compound & case & theory & remark & d(O–O) [Å] & ω$_{max}$ of the defect (harmonic, host fixed) [cm^-1] & average net Bader charge on that O [e] \\
\hline
self-trapped holes (a peroxide at charge +2) in amorphous InGaZnO4 (cooled at 270 K/ps) & charge +2, as a peroxide ion, with O bonded to In at 2.18 Å, In at 2.27 Å, and O bonded to Zn at 2.00 Å, Zn at 2.02 Å, Zn at 2.03 Å & DFT (r2SCAN) & a learned potential made the glass; the holes would rather be in the valence band & 1.492 & 832 & -0.69 \\